## monoclinic Bi₃O₄(NO₃)₂(001) surface in P2, monoclinic
r²SCAN+rVV10 results
semi-local DFT ionization potential (IP): 8.01 eV
EA (semi-local DFT): 7.28 eV